DFT results

With DFT-r2SCAN, we obtain for CaLa2Ga3 (space group P4/mmm) a lattice constant a of 3.711 Å, a lattice constant c of 11.34 Å, a density of 5.605 g/cm³ and a mean distance to the nearest neighbour of 3.213 Å. With DFT-PBEsol, we obtain for ZrPtNiZn (space group I-4m2) a volume of 15 Å³ per atom. Calculations on VMo (space group P4/mmm) (3 + 3 superlattice) with HISS yield a calculated band gap of 0.0 eV. Calculations on Cu4AlGaS6 (space group Cm) with DFT-PBEsol yield a density of states within about 0.4 eV of the Fermi level of 0.491 states/eV per atom, a shear modulus (Hill average) of 30.09 GPa, a Young's modulus (Hill average) of 81.28 GPa, a highest zone-centre vibration of the computed cell of 439.3 cm⁻¹, an energy of mixing from Cu2AlS3 and Cu2GaS3 in the Imm2 structure of 0.513 meV/atom and a Poisson's ratio (Hill average) of 0.350. Calculations on Nb4MoWC2N4 (space group Cm) with DFT (LDA) yield a volume of 10 Å³ per atom. With HISS+SOC, we obtain for CaRh3GaGe (space group P-6m2) a density of states within about 0.2 eV of the Fermi level of 0.394 states/eV per atom. Calculations on YAlO3 perovskite ((001) biaxial strain, ε = -2.4%) with PET-MAD-S 1.6 (machine-learned potential) yield an energy relative to the unstrained cell of 14.50 meV/atom and a mean in-plane stress, positive in tension of -9.919 GPa. Calculations on YScIn2N4 (space group C2/m) ((001) biaxial strain, ε = +2.4%) with r²SCAN+rVV10 yield an energy relative to the unstrained cell of 13.70 meV/atom and a mean in-plane stress, positive in tension of 6.749 GPa. Calculations on Sc5Co4Ni (space group P4/mmm) with DFT-PBEsol yield a volume of 15 Å³ per atom. Calculations on half-Heusler TiCoAs (external pressure of 4 GPa) with DD-r²SCANH yield a calculated band gap of 1.7 eV. Calculations on CdMgZnSSe2 (space group Cc) with DFT-PBEsol yield a hole mass (harmonic mean over directions) of 0.338 m_e, a shear modulus (Hill average) of 19.57 GPa, a Young's modulus (Hill average) of 52.72 GPa, a highest zone-centre vibration of the computed cell of 337.5 cm⁻¹, an energy of mixing from CdZn2SSe2 and CdMg2SSe2 in the Imm2 structure of 4.658 meV/atom and a Poisson's ratio (Hill average) of 0.347. Calculations on V2AuCu (space group P4/mmm) with DFT (LDA) yield a formation energy of 0.1 eV per atom. Calculations on LaLuSi2O7 (space group C2) with DFT (LDA) (remark: doubtful) yield a hole mass (harmonic mean over directions) of 1.892 m_e. Calculations on LaY3Pd4O10 (space group Pm) with DFT-r2SCAN yield a volume of 13 Å³ per atom. Calculations on Pb2GeSiSe8 (space group C2/m) with optB86b-vdW yield a density of states within about 0.4 eV of the Fermi level of 0.323 states/eV per atom. With DFT-PBEsol, we obtain for In4BAs4Sb (space group R3m) a bulk modulus of 57 GPa. With DFT-r2SCAN, we obtain for In4Al3NP6 (space group R3m) (on the lattice of Ga4Al3NP6) a calculated band gap of 0.3 eV. Calculations on rhombohedral Al4C3 with DFT-PBEsol yield a calculated band gap of 1.2 eV. Experiment gives it a band gap of 2.0 eV (approximate value). With HSE06+D3, we obtain for Sr2SCl2 (space group P-3m1) (lattice parameters set to Ca2SCl2 values) (remark: without LO-TO splitting) a highest zone-center phonon of 278 cm⁻¹. With optPBE-vdW, we obtain for NbRh (space group Pm-3m) a calculated band gap of 0.0 eV. When NbRh (L1_0, P4/mmm) is measured, the band gap is 0 eV (a metal, no gap). Calculations on AlIn3NP3 (space group Cm) (+1.2% [100]/[010] shear strain) with PET-MAD-S 1.6 (machine-learned potential) yield an energy relative to the unstrained cell of 0.258 meV/atom and a shear stress of 0.344 GPa. Calculations on LuAuF6 (space group R-3) (on the lattice of YAuF6) with DFT-PBEsol (remark: without LO-TO splitting) yield a highest zone-center phonon of 559 cm⁻¹. With DFT-PBEsol, we obtain for Mo2RuNi (space group I4/mmm) a density of states within about 0.2 eV of the Fermi level of 0.539 states/eV per atom, a mean Fermi velocity of 6.184 10⁵ m/s, a shear modulus (Hill average) of 133.2 GPa, a Young's modulus (Hill average) of 345.8 GPa, an elastic constant C11 of 381.4 GPa and an elastic constant C12 of 261.6 GPa. Calculations on Mg3ZnSeTe3 (space group Pm) with BEEF-vdW yield a hole mass (harmonic mean over directions) of 0.392 m_e.